Computed values

[r²SCAN+rVV10] NaHgBS3 (P-6c2): net spin moment = 0.00 Bohr magnetons per atom
[DFT (r2SCAN)] AlNiY (P6̄2m): mean absorption cross section per unit volume of a small sphere in water at wavelengths from 700 to 1350 nm = 7.0 μm² per μm³, mean absorption cross section per unit volume of a small sphere in water at wavelengths from 400 to 700 nm = 15.4 μm² per μm³
[DFT (r2SCAN)] Cu₂FeP₂ (C2/m): r.m.s. velocity on the Fermi surface = 4.48 10⁵ m/s, ω_p²(majority spin) − ω_p²(minority spin) = 0.0 eV²
[DFT (r2SCAN)] B₂SeS (P3m1): electron band mass = 0.47 m₀